{"formula": "E-phase TiNiSi", "xc": "OFR2", "calculated band-gap energy [eV]": 0.00}
{"formula": "Sr2LaInTe4", "sg": "P2/m", "case": "I-on-Te substitution (I_Te) (next to 2 In, 1 La and 3 Sr), 1 in 16", "xc": "PET-OMat-S (machine-learned potential)", "substitution energy [eV]": -0.08}